{"formula": "C7H3Cl2NO4", "sg": "P-1", "xc": "r2SCAN+rVV10", "average electron effective mass [mₑ]": 4.20}
{"formula": "Nb2O5", "sg": "P-1", "xc": "DFT (r2SCAN)", "average electron effective mass [mₑ]": 2.00, "experimental value": "Nb2O5 (phase not stated): electron mass 3 m_e (density-of-states)"}